## aqueous [Sr(C3H2O4)(H2O)7], square antiprismatic, singlet, ligand bound by 1 carboxyl O; ligand, in any protonation state: malonate
B3LYP-D4/C-PCM with 12 explicit outer waters results
mean Sr–O_carboxyl distance: 2.541 Å
average Sr–OH₂ bond length: 2.669 Å
number of hydrogen bonds donated to outer-sphere water molecules: 10
number of HOH···solute hydrogen bonds from the outer waters: 8